First-principles data

## Al2O3 (amorphous, clean surface), etch step *AlF + HF(g) → *AlF-F + H (on 1 O) (HF splitting its H-F bond; once the site has reacted with 1 HF), at a site with one Al that starts bonded to F at 1.66, O at 1.71, O at 1.79 and O at 1.83 Å, 1.11 nm² cell
r²SCAN+rVV10 results
remark: not checked against measurements; one patch of a glass that a learned potential made
adsorption energy before reaction (negative if bound): -1.01 eV
reaction energy (from the separated reactants to the product): -1.21 eV